| crystal | system | theory | remark | result |
|---|---|---|---|---|
| reaction Ru(dmbd)(CO)3* + O* → Ru(CH3C(CH)C(CH2)CH3)(CO)3* + OH* on Ru(0001) precovered with 7.5 O per nm² | 1.59 nm² cell, dmbd: 2,3-dimethylbutadiene | harmonic transition-state theory on r2SCAN+rVV10//rev-vdW-DF2 | the same calculation in rev-vdW-DF2 missed its lab check on clean surfaces' barriers; an adsorbed state may be short-lived; may be too fast, as any rise to the separated fragments isn't counted | common logarithm of the rate constant of the forward reaction in s⁻¹ per site, at 200 °C and unit coverages 0.1; common logarithm of the rate constant of the forward reaction in s⁻¹ per site, at 300 °C and unit coverages 2.6; common logarithm of the rate constant of the forward reaction in s⁻¹ per site, at 400 °C and unit coverages 4.3 |
| dissociation of adsorbed H2 into 2 adsorbed H atoms on Ir(111) at an O precoverage of 9.7 nm⁻² | 1.03 nm² cell | harmonic transition-state theory on rev-vdW-DF2 | this method missed its lab check on clean surfaces' barriers; the barrier may be too high, as the path starts above the reactants' lowest state; a stray imaginary mode, so a lower structure may lie near; the layer rearranges into a higher form than its reference, and a lower one may exist; the search may have missed a lower arrangement of the layer; DFT didn't follow the whole path | log10 of the rate constant of the forward reaction in s⁻¹ at 200 °C 7.6; log10 of the rate constant of the forward reaction in s⁻¹ at 300 °C 8.4; log10 of the rate constant of the forward reaction in s⁻¹ at 400 °C 8.9; log10 of the reactive sticking coefficient at 300 °C, neglecting site blocking by the layer -3.3 |